Computed values

| crystal | case | method | remark | result |
|---|---|---|---|---|
| freestanding Hf₀.₅Zr₀.₅O₂ membrane with (001) faces and 2 cation layers, derived from the polar oIII polymorph (Pca2_1) | polar axis: c, ordering: alternate Hf and Zr planes, adsorbates: none, face labels: by as-cut polarization | r²SCAN+rVV10 | not checked against measurements; the film left that phase as it relaxed, and what it became depends on the search | excess stress per face along the cell's 5.04 Å edge (positive if tensile) 0.66 N/m; excess stress per face perpendicular to the cell's 5.04 Å edge (positive if tensile) 1.47 N/m; magnitude of the shear excess stress per face along the cell's 5.04 Å edge 4.82 N/m |
| gaseous Mo(CO)5(N2) | name: pentacarbonyl(dinitrogen)molybdenum | ωB97M-V//ωB97X-D3(BJ) | not checked against measurements | vertical electron affinity 0.22 eV; adiabatic electron affinity (the anion is in loosely held pieces) 1.05 eV; anion vertical detachment energy (the anion is in loosely held pieces) 2.07 eV |
| melt-quenched amorphous InGaZnO₄ (quench rate 270 K/ps) | O atom (bonded to 2 In and 1 Zn; 3.97 Å from the defect) at an O vacancy (charge +2; the missing O was bonded to 2 In and 1 Zn; nearest metals Zn at 2.0 Å, In at 2.0 Å, In at 2.6 Å, Ga at 3.1 Å and Ga at 3.2 Å) | HSE06 on r²SCAN geometries | such values missed their lab check; a learned potential made the glass | quadrupole coupling C_Q of ¹⁷O 3.49 MHz |
| N transfer from adsorbed HCN to the Si/Ti-terminated C54-TiSi₂(131) surface (unit cell with a < b < c) to give CH* and N* | - | harmonic transition-state theory on rev-vdW-DF2 | this method missed its lab check on barriers | log10 of the backward rate constant in s⁻¹ (300 °C, per site at unit coverages) -2.3; log10 of the reaction probability per collision from the gas (300 °C) 0.0 |
| α-cristobalite SiO₂(101) slab bearing 4.9 single silanols (≡Si-OH) per square nanometer of surface | band of the rock of CH3 bonded to O (6 modes per cell) at the reacting site after the step O-H* + Hf(OMe)4 → O-Hf(OMe)3* + MeOH, cell covering 1.6 square nanometres | PBEsol | not checked against measurements; the product may have lower forms | infrared intensity (per cell, field normal to the surface) 6.7 km/mol |
| the Si-terminated fluorite CoSi2(111) / 14.7 O atoms per nm² / Si-terminated fluorite CoSi2(111) junction | listed from the bottom up, close-packed rows parallel, the two leads twinned | r2SCAN | this method missed its lab check; an idealized interface; the parted faces rebuild | work of separation (at the weakest cut) 1.29 J/m² |
| the gas-phase dissociative electron attachment e⁻ + AlCpMe2 → AlMe2⁻ + Cp | - | B2GP-PLYP-D3(BJ)//ωB97X-D3(BJ) | not checked against measurements | thermochemical threshold energy at 0 K 2.58 eV |
| vapor-phase elimination of atomic H from FeH(CO)₂ to give Fe(CO)₂ | - | ωB97M-V//ωB97X-D3(BJ) | not checked against measurements; the double hybrid and the other functionals disagree; a ground state's spin is unsure | bond dissociation energy at 0 K 2.48 eV |